Calculated properties

tetragonal zircon bismuth vanadate (I4_1/amd), substitutional Co on the Bi site, Co doping level: 25% by PBEsol+DMFT -> largest lasting magnetic moment of any d shell in the paramagnetic regime 3.699 Bohr magnetons, max. instantaneous d moment 3.739 Bohr magnetons
Ti2Si3 (P6_3/mmc), substitutional W on the Ti site, 1/16 substitution by DFT (r2SCAN) -> substitution energy 1.4 eV
HfMo2O8 (hafnium molybdate) (P-3m1), freestanding sheet, 1-layer slab by LAK -> ionization potential (IP) 9.2 eV
NiTi2 (I4/mcm), neutral Ni vacancy, 24 atoms per supercell by r2SCAN+rVV10 -> mean density of states in a window of roughly ±0.4 eV centred on EF 1.408 states/eV per atom
Al2NiSr (R-3m) by DFT (r2SCAN) -> formation energy -0.4 eV/atom
NiFeCoO4 (Imma), neutral O vacancy (next to 2 Co, 1 Fe and 1 Ni), 28 atoms per supercell, pure elements as reference by DFT (PBEsol) (remark: doubtful) -> formation energy E_f 3.5 eV
La2Pd6P, (0001) film, about 11 Å thick (on the ordered crystal's own axes) by HSEsol -> calculated energy band gap 0.0 eV
SnMnS4 (P2/m), freestanding sheet, 3L by rVV10 -> cleavage energy Ecl 0.4 J/m2
fluorite-type platinum dialuminide, substitutional Si on the Pt site, 1/8 substitution by SOGGA (remark: doubtful: it includes the strain energy of another functional's geometry) -> substitution energy 1.6 eV
Au3PtSc4 (Pmmm), neutral Au vacancy (8-fold site), 32 atoms per supercell by DFT (r2SCAN) -> mean outward relaxation of the nearest neighbours around the defect -0.046 Å, largest atomic shift in the host crystal 0.222 Å
CeCuOS (P4/nmm) by vdW-DF2 -> mean density of states in a window of roughly ±0.2 eV centred on EF 1.234 states/eV per atom, spin polarization near EF 97.74 %, maximum local spin moment 0.908 Bohr magnetons
PtSrBa (F-43m), substitutional Al on the Pt site, 1/8 substitution by DFT (r2SCAN) (remark: doubtful) -> substitution energy 2.4 eV
Bi2Sb4O8BrCl (I4/mmm) by DFT (r2SCAN) -> second-order elastic constant C33 88.66 GPa, second-order elastic constant C44 22.61 GPa, Poisson's ratio (Voigt–Reuss–Hill average) 0.286, isotropic aggregate VP 4.215 km s⁻¹, polycrystalline transverse sound velocity 2.306 km s⁻¹, Debye temperature derived from elastic moduli 299.6 K
AlGa5Sb6 (Pmm2), substitutional Sn on the Ga site (site 2 of 3), 1/10 substitution by DFT (LDA) (remark: doubtful) -> substitution energy 0.8 eV
Mg6ZnHgSe6Te2 (Cm) by DSH -> calculated energy band gap 2.7 eV
TiTl2Cl2Br4 (C2/m) by DFT (r2SCAN) -> electron effective mass m* 1.82 m₀
IrNiCuS4 (Imma), substitutional Nb on the Ir site, 1/4 substitution by r2SCAN+SOC (remark: doubtful: it includes the strain energy of another functional's geometry) -> substitution energy -1.8 eV
ZrOsAs (P-62m), (10-10) surface, 5.7 Å film by DFT (r2SCAN) -> WF 3.9 eV
VMg3O4 (P2/c), neutral Li interstitial, 32 atoms per supercell by BEEF-vdW (remark: doubtful) -> total magnetic moment per cell 0.102 Bohr magnetons, maximum local spin moment 2.599 Bohr magnetons
In3PdCa3Ge2 (P-62m) by optB88-vdW -> mean density of states in a window of roughly ±0.2 eV centred on EF 0.275 states/eV per atom
ordered Hf0.5Ti1.5C (P6_3/mmc), neutral C self-interstitial, 48 atoms per supercell, pure elements as reference by PET-OMat-S (machine-learned potential) (remark: doubtful: the cells may differ in a second way, such as a distortion that only some of them made, so their differences needn't come from the stated change) -> formation energy E_f -2.2 eV
CdPb4S5 (110) surface (I4), 12.9 Å thick by r2SCAN+rVV10+SOC -> calculated smallest valence-to-conduction band gap at the same k-point 1.292 eV
Ti6C2NO3 (C2/m), neutral Ti vacancy (site 2 of 2), 36-atom cell by DFT (r2SCAN) -> mean density of states in a window of roughly ±0.4 eV centred on EF 0.377 states/eV per atom
Y2Cs2S3Te (11-20) surface (P3m1), 6.2 Å thick by hybrid DFT (HSE06) -> calculated smallest valence-to-conduction band gap at the same k-point 2.389 eV